| Compound | Space group | System | Theory | Remark | Result |
|---|---|---|---|---|---|
| gaseous W(OH)3 | - | name: trihydroxotungsten | binary-encounter-Bethe (BEB) theory on Hartree-Fock orbitals with an ωB97M-V threshold | not checked against measurements; Hartree-Fock's electronic state may differ from DFT's; a ground state's spin is unsure | σ_ion (total, electron impact, 50 eV) 9.48 Å²; σ_ion (total, electron impact, 70 eV) 10.3 Å²; σ_ion (total, electron impact, 100 eV) 10.4 Å²; σ_ion (total, electron impact, 200 eV) 8.75 Å²; σ_ion (total, electron impact, 500 eV) 5.40 Å²; σ_ion (total, electron impact, 1000 eV) 3.34 Å² |
| gaseous AlH2F | - | name: fluorodihydridoaluminium | r²SCAN-D4//ωB97X-D3(BJ) | this method's mean absolute error is over its lab check's limit | vertical ionization energy 11.27 eV |
| gas-phase reaction Al(iPr-amd)I2 → AlHI2 + CH3CH(CH3)NC(CH3)NC(CH3)CH3 | - | iPr-amd: N,N'-diisopropylacetamidinate | transition-state theory on ωB97M(2)//PBE0-D3(BJ) with Lindemann falloff | the same calculation in ωB97M-V missed its lab check on main-group rates; the saddle lies below the separated products; a bond opens before this saddle, over an unknown barrier | log10 of an upper bound on the rate constant in s⁻¹ at 300 °C, in 100 Pa of N2 -8.0 |
| aqueous cleavage of the Si-N bond of Si(OH)3-NHSiH3 (a cluster model of silicon nitride) by HO2⁻ (keeping its O-O bond) | - | associative pathway, 3 additional explicit waters, etchant concentration 1 mol/L | r²SCAN-D4/SMD//B3LYP-D4 | this method missed its lab check; in ωB97M-V/SMD it lies below a neighboring minimum, so is no barrier from that side | ΔG‡ of TS4 (Si–N bond scission) measured from the separated reactants at 25 °C 10.4 kJ mol⁻¹ |
| Pbcn-phase HfO2:Mo (Mo on 12.5% of cation sites) with compensating cation vacancies on 6.25% of cation sites | - | stress-free, Hf26Mo4O64 SQS supercell, one configuration | HSE06 on r²SCAN+rVV10 geometries | not checked against measurements | top of the occupied states relative to that of the polar Pca2_1 phase, anion-aligned -0.26 eV; conduction-band offset relative to the polar Pca21 phase (anion-aligned) -0.01 eV |
| layered hexagonal (held flat) GaN with Gd on 4.17% of the cation sites | - | stress-free, one quasi-random Ga46Gd2N48 cell | r²SCAN+rVV10 | not checked against measurements | energy relative to the wurtzite-type (B4) structure 458.9 meV per formula unit |
| amorphous SiO2 with 4.1 OH/nm² | - | reaction O-H* + SiMe3Cl → O-SiMe2Cl* + CH4 (first ligand exchange), periodic surface cell, 1.45 nm² | transition-state theory on rev-vdW-DF2//r²SCAN+rVV10 | r2SCAN+rVV10 missed its lab check on barriers; one patch of a glass that a learned potential made | log10 of the reaction rate per free site in s⁻¹ from the gas at 1 Torr and 100 °C -15.5; log10 of the reaction rate per free site in s⁻¹ from the gas at 1 Torr and 200 °C -12.1; log10 of the reaction rate per free site in s⁻¹ from the gas at 1 Torr and 300 °C -10.0; log10 of the reaction rate per free site in s⁻¹ from the gas at 1 Torr and 400 °C -8.4; log₁₀ of the first-order rate constant for reaction from the adsorbed state, in s⁻¹, at 100 °C -14.4; log₁₀ of the first-order rate constant for reaction from the adsorbed state, in s⁻¹, at 200 °C -8.9 |
| fragmentation of adsorbed SiBrN(CH3)2 into N(CH3)2 and SiBr adspecies on Si-terminated TaSi2(10-12) | - | - | optB88-vdW//rev-vdW-DF2 | the same calculation in rev-vdW-DF2 missed its lab check | barrier height from the adsorbed reactant to the transition state 0.42 eV |
| 2H-tungsten diselenide | - | P–vacancy defect pair (PSe–VSe), C_3v-symmetric center with charge 0, 2H host at measured lattice parameters | DFT (PBEsol) | - | average distance between the defect P atom and 3 neighboring W atoms 2.366 Å |
| gas-phase electron–OsI2 collision process yielding the OsI⁺ fragment ion, a neutral I atom and 2 free electrons | - | - | B2GP-PLYP-D3(BJ)//ωB97X-D3(BJ) | not checked against measurements; includes a large, rough spin-orbit shift | minimum energy thermochemically required for the reaction at 0 K 11.20 eV |
| amorphous indium gallium zinc oxide (In:Ga:Zn = 2:2:1 in atomic ratio) with interstitial hydrogen | - | N = 168 atoms, sample 8 | r²SCAN + transition-state theory | a learned potential made the glass; the activation energy is too high, to judge by measurements | E_a from an Arrhenius fit of the defect diffusivity over 100–400 °C, charge state +1 1.25 eV; common logarithm of the pre-exponential diffusion constant D₀ in cm² s⁻¹, charge state +1, 100 to 400 °C -1.0 |
| monoclinic zirconium oxide | - | Zr self-interstitial (Zr_i), charge +4, atom: Zr with 7 O at 2.08 to 2.22 Å, 3.3 Å from the defect | r²SCAN ΔSCF | such values missed their lab check, which had only other elements | Zr 3d core-electron binding energy shift (ΔCEBE) relative to the pristine lattice 0.82 eV; initial-state component of the zirconium 3d XPS chemical shift, referenced to the defect-free host 0.83 eV; ΔE_B(Zr 3d) due to final-state effects (vs. the pristine host) -0.01 eV |
| gas-phase dissociative ionization e⁻ + PH2(OtBu) → PH2 + OtBu⁺ (rearranged) + 2 e⁻ | - | - | CCSD(T)//ωB97X-D3(BJ) | not checked against measurements | minimum energy thermochemically required for the reaction at 0 K 9.31 eV |
| reaction AsO(OH)2(g) → AsO(OH)(g) + OH(g) | - | - | B2GP-PLYP-D3(BJ)//ωB97X-D3(BJ) | not checked against measurements | 0 K bond dissociation energy 1.38 eV |
| interstitial C at the coincidence interface of B20 CoSi(001) with Ti(0001) | - | one solute atom per 1.15 nm², matched at 6:15 surface cells, rotated by 0°, Ti strained by 3.4% and -0.5% | RPBE | not checked against measurements; an idealized interface, with no sites tried inside the Ti; the partner has distorted; the interface was relaxed in a higher electronic state | E_seg at the most stable site, relative to a bulk CoSi interstitial site (negative = bound) -4.93 eV |
| C-type yttrium(III) oxide | - | As substitutional on O (AsO) | r2SCAN meta-GGA | - | d_NN(As–Y) at q = -1 2.54 Å; magnitude of the As displacement from its lattice site for defect charge -1 0.67 Å |
| amorphous mixed oxide of indium, gallium and zinc in the atomic proportions 3:1:2 | - | O atom (bonded to 2 In, 1 Ga and 1 Zn; to 1 In, 1 Ga and 1 Zn without the defect; 3.10 Å from the defect) at an O vacancy (charge 0; the missing O was bonded to 2 In and 1 Ga; nearest metals In at 1.5 Å, In at 1.6 Å, Ga at 2.9 Å, Ga at 3.1 Å and In at 3.4 Å) | r2SCAN meta-GGA | not checked against measurements; a learned potential made the glass; it may ionize in a larger cell; includes a lasting rearrangement of the glass; with the core hole its sign may differ | initial-state contribution to the O 1s binding energy shift from the average over O atoms in the defect-free film 0.06 eV; initial-state O 1s core-level binding energy shift relative to the same atom in the defect-free structure 0.31 eV |
| SiH3F adsorbed on Si-terminated t-WSi2(112) | - | - | r²SCAN+rVV10//rev-vdW-DF2 | the same calculation in rev-vdW-DF2 missed its lab check on binding energies | Gibbs free energy change on adsorption (harmonic) at 200 °C and 10 Pa 0.75 eV; Gibbs free energy change on adsorption (harmonic) at 300 °C and 10 Pa 0.96 eV; Gibbs free energy change on adsorption (harmonic) at 400 °C and 10 Pa 1.16 eV |
| the reaction Al(CH3)2* + TiF4* → Al(CH3)2F* + TiF3* on Al-terminated γ-TiAl(110) | - | - | harmonic transition-state theory on r²SCAN+rVV10//rev-vdW-DF2 | the same calculation in rev-vdW-DF2 missed its lab check on barriers; the slab's lower magnetic state isn't used | log10 of the forward rate coefficient in s⁻¹ per surface site at 200 °C, for unit coverages of the reactants 7.1; log10 of the forward rate coefficient in s⁻¹ per surface site at 300 °C, for unit coverages of the reactants 8.0; log10 of the forward rate coefficient in s⁻¹ per surface site at 400 °C, for unit coverages of the reactants 8.6 |
| α-stannous oxide | - | Nb substitutional on Sn (NbSn) | r²SCAN+rVV10 | this charge state isn't settled | d_NN(Nb–O) at q = +1 1.97 Å; magnitude of the Nb displacement from its lattice site for defect charge +1 0.36 Å |
| t-HfO2 (110) slab in vacuum (P42/nmc, 6 cation layers) | - | Miller indices referred to a 3.6 × 3.6 × 5.2 Å cell, 1 H2O adsorbed per 26 Å² surface cell on each side | r²SCAN+rVV10 | not checked against measurements; it may have no barrier to the lower form; sensitive to the arrangement of H; only metastable | bulk-referenced out-of-plane strain between cation planes 1 and 2 (labeled from the higher-vacuum-level side) 2.3 %; bulk-referenced out-of-plane strain between cation planes 2 and 3 (labeled from the higher-vacuum-level side) -0.1 %; bulk-referenced out-of-plane strain between cation planes 3 and 4 (labeled from the higher-vacuum-level side) 0.5 %; bulk-referenced out-of-plane strain between cation planes 4 and 5 (labeled from the higher-vacuum-level side) -0.1 %; bulk-referenced out-of-plane strain between cation planes 5 and 6 (labeled from the higher-vacuum-level side) 1.5 % |
| OH-covered am-InGaZnO4 in a rearranged geometry, with 6.9 × 10¹⁴ OH/cm² replaced by Cl | - | removal of one surface atom as InCl3(g), 1.16 nm^2 surface supercell | RPBE//r²SCAN+rVV10 | not checked against measurements; a rebuilt layer, which a real surface needn't reach; an upper bound; one patch of a glass that a learned potential made | minimum removal energy over the sites sampled, any ligands coming from the surface 1.38 eV |
| In2O3 in the amorphous state | - | O atom (bonded to 3 In; 3.47 Å from the defect) at interstitial H (charge +1; as a hydroxyl; nearest metals In at 2.6 Å, In at 2.7 Å, In at 2.8 Å, In at 2.9 Å and In at 3.1 Å) | r2SCAN meta-GGA | not checked against measurements; a learned potential made the glass; without the cell's charged background, about 0.2 eV higher per unit of positive charge; with the core hole its sign may differ | initial-state contribution to the O 1s binding energy shift from the average over O atoms in the defect-free film -0.24 eV; initial-state O 1s core-level binding energy shift relative to the same atom in the defect-free structure 0.16 eV |
| clean Ru(0001) surface | - | reaction RuCpEt(CO)2 → Ru(C5H5)Et(CO)* + CO* (RuCpEt(CO)2 = dicarbonyl(cyclopentadienyl)(ethyl)ruthenium) at a full inhibitor layer of (dimethylamino)trimethylsilane (bound by SiMe3(NMe2) → SiC5H14N* + ½ H2; 1.9 per nm²), 1.57 nm² supercell, gas pressure 10 Pa | transition-state theory on rev-vdW-DF2//r²SCAN+rVV10 | not checked against measurements; from a constrained structure, not a true saddle; the inhibitors move aside, over an unknown barrier; the top may be a constrained point on the way into the layer; with estimated vibrations | log10 of net reaction events per site per second at 150 °C, disregarding competing reactions -4.2; log10 of net reaction events per site per second at 250 °C, disregarding competing reactions -3.8; log10 of net reaction events per site per second at 350 °C, disregarding competing reactions -3.5 |
| an isolated pair of neutral Ti and Se atoms | - | lowest electronic state found, the interaction energy over the bare nuclei's repulsion | scalar-relativistic r²SCAN | not checked against measurements | Coulomb screening function at an internuclear distance of 0.6 Å 0.0397; Coulomb screening function at an internuclear distance of 0.7 Å 0.0282; Coulomb screening function at an internuclear distance of 0.8 Å 0.0205 |
| copper | Fm-3m, no. 225 | interstitial B paired with Mo substituting for Cu, 108-atom host supercell | PBEsol on rescaled r²SCAN geometries | not checked against measurements; the lone B has another site of nearly the same energy | E_b of the most stable configuration found (E_b > 0 for attraction) 0.604 eV |
| coherent epitaxial Fe layer on clean TiN(100) | - | - | RPBE | the same calculation in r2SCAN+rVV10 missed its lab check on wetting | energy change per atom on transferring metal from its unstrained bulk to monolayer 1 (negative when it wets) 1.30 eV; film growth energy per atom for monolayer 2, referenced to the relaxed bulk metal -0.49 eV; film growth energy per atom for monolayer 3, referenced to the relaxed bulk metal 0.14 eV; excess surface energy of the monolayer-covered substrate over the bare substrate, bulk-metal reference 2.33 J/m2; binding energy per atom of the first monolayer relative to free atoms (positive = bound) 2.97 eV |
| the aqueous cleavage of the Si-N bond of SiF3-N(SiH3)2 (a cluster model of silicon nitride) by water | - | 3 further explicit waters, in pure water, associative path | LC-ωPBE-D3(BJ)/SMD//B3LYP-D4 | this method missed its lab check; the change with temperature is unreliable; ωB97M-V's Si-N barriers are far below those from measured etch rates | log10 of the pseudo-first-order Eyring rate constant per bond in s⁻¹ at 80 °C in pure water 7.0; log10 of the pseudo-first-order Eyring rate constant per bond in s⁻¹ at 160 °C in pure water 6.8 |
| dissociative electron attachment to gas-phase ReS2 yielding S⁻ and ReS | - | - | r²SCAN-D4//ωB97X-D3(BJ) | not checked against measurements; a ground state's spin is unsure | minimum energy thermochemically required for the reaction at 0 K 3.15 eV |
| HfCp2Me2 adsorbed on bare Cu2O(111) | - | non-dissociative adsorption, θ = 0.81 nm⁻² | HSE06-D3//r²SCAN+rVV10 | not checked against measurements; the surface is metastable, as it has a lower form; at best metastable, as a reacted form is lower in r2SCAN+rVV10 | adsorption energy, negative when adsorption is favourable -2.13 eV |
| C | Fd-3m | O on C's site, charge -1, spin 1/2, about Cs symmetry, nucleus: C with 4 C at 1.53 to 1.55 Å, 2.32 Å from the atom with the most spin, mean of 2 alike | HSE06 hybrid DFT | - | isotropic ¹³C hyperfine coupling constant 40.1 MHz; b(¹³C) (where A∥ = a + 2b) 3.64 MHz; local spin population from Voronoi analysis 0.032 electrons; s-orbital spin population in the atom's PAW sphere 0.006 electrons; site-projected net spin of p character (PAW sphere) 0.017 electrons |
| gaseous MoEt | - | name: ethylmolybdenum | B2GP-PLYP-D3(BJ)//ωB97X-D3(BJ) | not checked against measurements | vertical ionization energy 7.08 eV; adiabatic ionization potential with rearrangement of the cation 6.59 eV |